c-HfO$_{2}$ (111) slab in vacuum (Fm-3m, 5 cation layers), with 2 adsorbed H$_{2}$O per face in a 44 Å² surface unit cell by LDA on r²SCAN+rVV10 geometries (remark: the same calculation in r2SCAN+rVV10 missed its lab check; the film left that phase as it relaxed, and what it became depends on the search; the bare film was held to its symmetry) -> average adsorption energy E$_{ads}$ per H$_{2}$O molecule, referenced to the clean slab (negative if favourable) -1.661 eV